2H-lead iodide in P-3m1, carriers: electrons by full matrix elements in PBEsol, on HSE06's bands -> electron mobility from full matrix elements 50 cm²/(V s)